DFT results

Task: estimate the hybrid DFT (HSE06) result for an extra hydrogen atom in an interstitial position near the SiO2/SiC(1-100) boundary (4H polytype) (2.9 Å into the 4H-SiC from interface 1, bonded to 1 C + 1 Si at charge +1, bonded to 3 Si at charge -1) (remark: one site in one model; its depth differs with its charge).
Answer: integrated spin density in charge state -1 0.00 μ_B, H–Si bond length, the shortest bond of the H atom, in charge state -1 1.743 Å and IAO-based partial atomic charge on H at total charge -1 -0.30 e

Q: What does hybrid DFT (HSE06) give for an O vacancy near the interface of ZrO2/SiO2 on the (001) surface of Si (0.1 Å deep in a-SiO2 from interface 1 with the top (001) surface of Si, 2-fold Si-coordinated site) (remark: one site in one model)?
A: The integrated spin density in charge state 0 is 0.00 μ_B and the closest Si–Si distance across the vacancy at charge 0 is 2.49 Å.